Calculated properties

1. CuAlSe2 in P42/m: r²SCAN CBM effective mass 0.52 m0
2. C4H9N5 in C2/c, #15, biaxially strained by -1.5% in the (001) plane: r2SCAN+D3(BJ) CBM effective mass 3.90 m0
3. scheelite-type YVO4 in I41/a: r²SCAN (remark: doubtful) CBM effective mass 3.17 m0
4. Pb1 Te2 Zn1 in R3m, #160, biaxially strained by +2% in the (0001) plane: r2SCAN+D3(BJ) CBM effective mass 0.18 m0
5. C8H22N2O20 in P-1, #2: rVV10 (remark: doubtful) CBM effective mass 6.98 m0
6. ZnSnSSe in P63mc, +1% biaxial strain in the (0001) plane: MS-PBEl CBM effective mass 0.45 m0
7. Hg3 Pb1 S2 Se2 in Cmm2, #35: MS2 CBM effective mass 0.36 m0
8. CaHfN2 in I41/amd: HSE CBM effective mass 0.21 m0
9. Pb2 S1 Te1 in R3m, #160: r²SCAN (remark: doubtful) CBM effective mass 0.16 m0
10. C2 N2 S3 in Pnma, #62, external pressure of 4 GPa: HSE12s CBM effective mass 0.73 m0
11. Cd4 Se1 Te3 in P-43m, #215, (001) plane strained biaxially by +1.6%, remaining dimensions unchanged: r²SCAN CBM effective mass 0.08 m0
12. Hg3 Mg2 S1 Se1 Te3 in C222_1, #20: HSE CBM effective mass 0.11 m0